{"compound": "Ca4IrO6", "space_group": "No. 167", "system": "Ir-site In, on 1 of 4 sublattice sites", "method": "HSE06", "calculated widest gap near the Fermi level [eV]": 2.016, "calculated gap between filled and empty levels [eV]": 0.305, "net spin moment of the cell [μB]": 4, "largest spin moment on one atom [μB]": 1.136}
{"compound": "Ca2MgS3", "space_group": "No. 164", "method": "PBEsol", "calculated widest gap near the Fermi level [eV]": 2.327, "calculated gap between filled and empty levels [eV]": 2.327}
{"compound": "SrCuTeF", "space_group": "No. 129", "system": "Te-site Sb, on 1 of 8 sublattice sites", "method": "HSE06", "calculated widest gap near the Fermi level [eV]": 1.933, "calculated gap between filled and empty levels [eV]": 0.000, "largest spin moment on one atom [μB]": 0.172}
{"compound": "Ga2SiS", "space_group": "No. 122", "method": "HSE06", "calculated widest gap near the Fermi level [eV]": 2.109, "calculated gap between filled and empty levels [eV]": 2.109}
{"compound": "K2B2Se7", "space_group": "No. 2", "method": "HSE06", "calculated widest gap near the Fermi level [eV]": 2.700, "calculated gap between filled and empty levels [eV]": 2.700}
{"compound": "Zn2SeTe", "space_group": "No. 160", "system": "neutral Te antisite on the Zn site (next to 3 Se and 1 Te), simulation box of 28 atoms", "method": "DD-RSH-CAM", "calculated widest gap near the Fermi level [eV]": 1.664, "calculated gap between filled and empty levels [eV]": 1.664, "lab value": "undoped ZnSe0.5Te0.5 (alloy, F-43m): band gap 2.12 eV"}
{"compound": "Al5P2Sb3", "space_group": "No. 119", "method": "r2SCANh", "calculated widest gap near the Fermi level [eV]": 1.443, "calculated gap between filled and empty levels [eV]": 1.443}
{"compound": "MgZn5S3Te3", "space_group": "No. 156", "method": "HSE06", "calculated widest gap near the Fermi level [eV]": 1.138, "calculated gap between filled and empty levels [eV]": 1.138}